Calculated properties

| crystal | symmetry | system | method | remark | computed band gap [eV] |
|---|---|---|---|---|---|
| LaY2O4 | Cmcm | +1.5% biaxial strain in the (001) plane | hybrid DFT (HSE06) | - | 0.00 |
| TiGe$_3$ | Cmcm, #63 | - | DFT (r2SCAN) | - | 0.00 |
| In$_3$Ga$_2$As$_2$Sb$_3$ | C2, #5 | - | DFT (r2SCAN) | doubtful: the gap is so narrow that the bands may be crossed or inverted | 0.14 |
| K$_3$BP$_2$ | C2/c, #15 | - | DD-RSH-CAM | - | 3.11 |